| formula | system | method | remark | result |
|---|---|---|---|---|
| F-for-O substitution in amorphous Ga-Zn oxide with 5 Ga to every 1 Zn | at an O site originally bonded to Ga at 1.84 Å, Ga at 1.86 Å, Zn at 2.03 Å | HISS | a learned potential made the glass; not checked against measurements; one site in one model; one of its charges may have a lower form; the ion has left its site, so it's more like an interstitial near a neutral vacancy; it settled at another place or with other bonds | (1+/1−) charge transition level below the CBM 0.45 eV |
| interstitial H in a non-crystalline In-Si-Zn mixed oxide (In:Si:Zn = 3:1:2 by moles of metal) | 145-atom sample no. 1 | HISS | a learned potential made the glass; not checked against measurements | charge transition level ε(+1/-1) below the CBM using the lowest-energy site of each charge state (-1 state restricted to the hydride) -0.66 eV; CTL (+1/-1) depth from the CBM, most stable site at each charge -0.45 eV |
| interstitial oxygen in amorphous InGaZnO4 | at a site where it rests at charge 0 as a peroxide ion, with O bonded to Ga at 1.98 Å, Zn at 2.23 Å, In at 2.25 Å, and O bonded to Ga at 1.97 Å, Zn at 2.43 Å | DFT (r2SCAN) | a learned potential made the glass; not checked against measurements, and a related check on crystals missed; a single hole may be bound too weakly; one site in one model; the holes would rather be in the valence band | (0/1−) charge transition level below the CBM 1.38 eV; (0/1−) charge transition level above the VBM -0.02 eV |
| interstitial O in amorphous In-Ga-Zn oxide (In:Ga:Zn = 1:3:2) | at a site where it rests at charge 0 as a peroxide ion, with O bonded to Ga at 1.88 Å, Zn at 2.05 Å, and O bonded to Zn at 2.13 Å, In at 2.21 Å | DD-PBE0 | a learned potential made the glass; not checked against measurements, and a related check on crystals missed; a single hole may be bound too weakly; one site in one model; includes a lasting rearrangement of the glass | (0/1−) charge transition level below the CBM 1.15 eV; (1−/2−) charge transition level below the CBM 2.03 eV; (0/1−) charge transition level above the VBM 2.81 eV; (1−/2−) charge transition level above the VBM 1.93 eV |
| h-BN (monolayer, free-standing), defect: Zr_B | - | rev-vdW-DF2 | the conduction band edge is a weakly bound state; such values missed their lab check | (1+/0) charge transition level below the CBM 2.90 eV |
| a-In-Si-O (In:Si = 14:1) containing an H_i defect | mean over samples | HSE06 (relaxed in HSE06) | a learned potential made the glass; not checked against measurements; the RPA puts such levels lower in energy | charge transition level ε(+1/-1) below the CBM using the lowest-energy site of each charge state (-1 state restricted to the hydride) -1.31 eV |
| N on O's site in amorphous In-Ga-Zn oxide (In:Ga:Zn = 2:3:1) | at an O site originally bonded to Ga at 1.81 Å, Ga at 1.87 Å, In at 2.25 Å | DFT (r2SCAN) | a learned potential made the glass; not checked against measurements, and a related check on crystals missed; the RPA puts such levels lower in energy; one site in one model | (1+/1−) charge transition level below the CBM 0.78 eV |
| Cl-for-O substitution in amorphous In-Zn oxide with 1 In to every 5 Zn | at an O site originally bonded to In at 2.04 Å, In at 2.08 Å, In at 2.13 Å | DFT (r2SCAN) | a learned potential made the glass; not checked against measurements; one site in one model; the ion has left its site, so it's more like an interstitial near a neutral vacancy; in a larger cell the conduction band may take its electrons | (1+/1−) charge transition level below the CBM -0.70 eV |